Crystal & System & Theory & Remark & Result \\
\hline
amorphous In-Ga-Zn oxide (In:Ga:Zn = 2:1:1) & In atom (bonded to 5 O; to 6 O without the defect; 2.42 Å from the defect) at an O vacancy (charge +2; the missing O was bonded to 3 In and 1 Zn; nearest metals In at 2.2 Å, In at 2.2 Å, In at 2.4 Å, Zn at 2.9 Å and In at 3.6 Å) & r²SCAN & not checked against measurements; a learned potential made the glass; includes a lasting rearrangement of the glass; without the cell's charged background, about 0.2 eV higher per unit of positive charge; with the core hole its sign may differ & initial-state In 1s binding-energy shift (relative to its element's mean in the defect-free film) 0.59 eV; initial-state In 1s binding-energy shift (relative to the same atom without the defect) 0.45 eV \\
a-In–Ga–Zn–O with cation ratio In:Ga:Zn = 2:1:3 & O atom (bonded to 3 In and 1 Zn; 3.12 Å from the defect) at an O vacancy holding one H (charge -1; as H on metal; the missing O was bonded to 1 In and 2 Zn; nearest metals Zn at 1.9 Å, Zn at 2.2 Å, In at 2.4 Å, In at 2.8 Å and Zn at 3.1 Å) & r²SCAN & such values missed their lab check; a learned potential made the glass; it may ionize in a larger cell; metals trap two of the electrons, and in HSE06 such forms are almost never as stable as charge +1 & quadrupole coupling C_Q of ¹⁷O 2.58 MHz; field-gradient asymmetry η 0.20 \\
gallium nitride & Mo$_{Ga}$ center, charge-state-specific ground-state geometry & r²SCAN & not checked against measurements & lowest principal value of the elastic dipole (positive if it expands the crystal) (charge +1, Fermi level at the valence band top) 2.4 eV; middle principal value of the elastic dipole (positive if it expands the crystal) (charge +1, Fermi level at the valence band top) 8.2 eV; highest principal value of the elastic dipole (positive if it expands the crystal) (charge +1, Fermi level at the valence band top) 8.2 eV \\
initially bare NiAl(110), after adsorbing 1.1 I per nm² & 0.92 nm² cell & r2SCAN+rVV10 & this method missed its lab check on level shifts & work function 4.61 eV; change in work function from the unmodified surface -0.27 eV \\
amorphous indium zinc oxide with an atomic In:Zn ratio of 1:5 & Zn atom (bonded to 4 O; 3.46 Å from the defect) at an O vacancy (charge 0; the missing O was bonded to 4 Zn; nearest metals Zn at 1.5 Å, Zn at 1.8 Å, Zn at 2.0 Å, Zn at 2.4 Å and Zn at 3.2 Å) & r²SCAN & such values missed their lab check; a learned potential made the glass & quadrupole coupling C_Q of ⁶⁷Zn -17.9 MHz; field-gradient asymmetry η 0.89 \\
HfO$_{2}$($\bar{1}$11) (monoclinic, fluorinated, F coverage 18.3 nm⁻²) & C atom (bonded to H and 2 O) of intact adsorbed HCOOH, adsorbed at an areal density of 0.76/nm² & r2SCAN ΔSCF on r2SCAN+rVV10 geometries & its lab check passed, but had no case like this; the surface is metastable, as it has a lower form; a bond of the surface opens; less sure, as electrons probably drifted into a level that the hole pulls down & core-level C 1s binding energy (from the vacuum level of the adsorbate-free surface, calibrated to one measured line) 296.51 eV \\
cyclo[CCCHCHCH] adsorbed on Mo/Si-terminated tetragonal MoSi2(110) & - & r2SCAN+rVV10//rev-vdW-DF2 & the same calculation in rev-vdW-DF2 missed its lab check & formation energy (against CH4(g) and H2(g)) 5.39 eV \\
amorphous In$_{2}$O$_{3}$ with one O atom replaced by N & mean over 8 sites with 4 In around the replaced O & HSE06 & a learned potential made the glass; not checked against measurements, and a related check on crystals missed; a single hole may be bound too weakly & transition level below conduction band (+1/0) 0.07 eV; transition level below conduction band (0/-1) 0.53 eV; transition level above valence band (+1/0) 1.93 eV; transition level above valence band (0/-1) 1.46 eV \\